| formula | space group | case | experimental value | functional | result |
|---|---|---|---|---|---|
| Cd1 Mg2 Se4 Te2 Zn3 | P1 | - | - | DFT-r2SCAN | cell volume per atom 26.9 A^3/atom |
| ordered In0.25Al0.75P0.75Sb0.25 | P3m1 | - | - | r2SCAN+D3(BJ) | cell volume per atom 23.6 A^3/atom |
| Mo2 S1 Se2 Te3 W1 | Cm | biaxially strained by +3% in the (001) plane | - | r2SCAN+rVV10 | energy relative to the unstrained structure 22.97 meV/atom; mean in-plane stress σ_∥ (positive = tensile) 5.091 GPa |
| hexagonal La2O3 | P-3m1 | - | electronic permittivity 4 (refractive index squared), refractive index 2.03 (at 589 nm, only one index listed) | DFT-r2SCAN | direction-averaged optical dielectric constant 4.451; n_avg (long-wavelength limit, mean over directions) 2.110; n_e − n_o -0.028 |